Calculations on the (11-20) surface of RuRh2 [P-3m1] (4.0 Å film) with r2SCAN yield an electron work function of 4.35 eV.
With HISS, we obtain for the (010) surface of Fe2AgS3 [P21/c] (9.2 Å film) (remark: doubtful: this k-mesh is coarse for a metal) an electron work function of 6.15 eV.
With HSE06, we obtain for a (11-20) film of LaAg2Zn (about 11 Å thick (on the ordered crystal's own axes), with Li for the outermost Ag) an electron work function of 3.12 eV.
Calculations on the (111) surface of VCr [Fd-3m] (16.6 Å film) with MS-B86bl yield an electron work function of 3.95 eV.
With WC, we obtain for a (101) film of TaAu (~8 Å slab cut parallel to {221} of the cubic parent structure, with Hg occupying the outermost Au sites) an electron work function of 4.02 eV.
Calculations on Co3CuAl4 (110) [P2/m] (11.5 Å thin film) with r2SCAN+rVV10 yield an electron work function of 4.64 eV.
Calculations on the (110) surface of Ti3Nb2Ru5 [P2/m] (5.6 Å film) with HISS yield an electron work function of 3.71 eV.
Calculations on TbZn3 (001) [Pnma] (4.9 Å thin film) with HSE06 yield an electron work function of 3.11 eV.
Calculations on ordered Mg0.5Zn2.5Hf2 (110) [P4/mmm] (6.9 Å thin film) with r2SCAN yield an electron work function of 4.18 eV.
Calculations on a (110) film of TaCuZn2 (about 8 Å thick) with r2SCAN yield an electron work function of 4.37 eV.
With HSE06, we obtain for Hf2TiGe2 (101) [P4/mbm] (9.8 Å thin film) an electron work function of 3.80 eV.
With r2SCAN, we obtain for Y7Pt2Se2 (010) [Imm2] (15.1 Å thin film) an electron work function of 3.55 eV.
With r2SCAN+D3(BJ)-ATM+SOC, we obtain for the (100) surface of LaIrRhAs2 [P4/nmm] (4.3 Å film) an electron work function of 3.70 eV.
Calculations on the (010) surface of Ti2VSi3 [Amm2] (9.3 Å film) with HSE06 yield an electron work function of 4.39 eV.
Calculations on Sr2AlO4 (001) [I4/mmm] (18.7 Å thin film) with r2SCAN yield an electron work function of 4.23 eV.
With r2SCAN, we obtain for the (10-10) surface of Au5Al [P-62m] (8.6 Å film) (remark: doubtful: the k-mesh, or the interpolation on it, may be too coarse) an electron work function of 4.96 eV.
With HSE06, we obtain for the (110) surface of WSnS3Se [Imm2] (5.1 Å film) an electron work function of 5.40 eV.
With HSE06, we obtain for YbGa (110) [Pm-3m] (12.4 Å thin film) an electron work function of 3.35 eV.
Calculations on IrRhZnSi (110) [F-43m] (10.4 Å thin film) with HSEsol yield an electron work function of 5.18 eV.
Calculations on a Bi_{Zr} center in a sheet of HfZrS2Se2 (x_Bi = 25%) with HSE06 yield an electron work function of 6.77 eV.
With r2SCAN, we obtain for a (001) film of CaPdIn2 (thickness ~8 Å, Al replacing the outermost In atoms) an electron work function of 4.10 eV.
With HSE12, we obtain for HfAuIn (110) [I4/mmm] (7.2 Å thin film) an electron work function of 4.32 eV.
Calculations on the (10-11) surface of VW8Mo4 [R-3m] (11.4 Å film) with optPBE-vdW yield an electron work function of 4.28 eV.
Calculations on the (110) surface of PdCu4Zn5 [P4/mmm] (6.3 Å film) with HSE06 (remark: doubtful: the cells may differ in a second way, such as a distortion that only some of them made, so their differences needn't come from the stated change) yield an electron work function of 4.58 eV.
Calculations on HfZr2MoC4 (11-20) [R3m] (8.1 Å thin film) with BLYP yield an electron work function of 2.83 eV.
Calculations on Hf2ZrN (100) [Cmmm] (4.8 Å thin film) with N12 yield an electron work function of 3.58 eV.
Calculations on Ti2WCu (110) [P4/mmm] (6.7 Å thin film) with vdW-DF2 yield an electron work function of 4.16 eV.
With EV93, we obtain for Y2Pt6Al (001) [C2/m] (12.0 Å thin film) an electron work function of 4.02 eV.
With PBEsol, we obtain for a (110) film of TaAu2Cu (thickness ~8 Å, Li replacing the outermost Au atoms) an electron work function of 3.49 eV.
Calculations on the (10-10) surface of Pt2PdTe6 [P-31m] (12.1 Å film) with HSE12s yield an electron work function of 4.99 eV.
Calculations on BeAg2SnSe4 (100) [I-4] (14.7 Å thin film) with SCAN+rVV10 (remark: doubtful: the k-mesh, or the interpolation on it, may be too coarse) yield an electron work function of 5.52 eV.
Calculations on a (100) film of VWRu (thickness ~8 Å, Ni replacing the outermost Ru atoms) with PBEsol yield an electron work function of 3.86 eV.